DFT results

Formula	System	Theory	Remark	C_Q(¹⁷O) [MHz]
InGaZnO4 in the amorphous phase	O atom (bonded to 3 In and 1 Ga; 3.83 Å from the defect) at an O vacancy (charge +2; the missing O was bonded to 3 In and 1 Ga; nearest metals Ga at 2.2 Å, In at 2.2 Å, In at 2.3 Å, In at 2.6 Å and Ga at 3.4 Å)	LAK on r2SCAN geometries	such values missed their lab check; a learned potential made the glass	2.58